Formula	Symmetry	Method	E$_f$ [eV/atom]
Pt$_3$Te$_5$Se	R3, rhombohedral	r2SCAN+D3(BJ)	-0.4